Computed values

crystal, symmetry, case, theory, remark, CBM depth below vacuum [eV]
monoclinic ordered In0.5Al0.5P0.5Sb0.5, Cc, "(010)-oriented surface, d_slab = 17.0 Å", TASK, -, 3.51
orthorhombic EuLiO2, Pnma, "(100)-oriented surface, d_slab = 11.3 Å", HSE06 hybrid DFT, doubtful, 3.37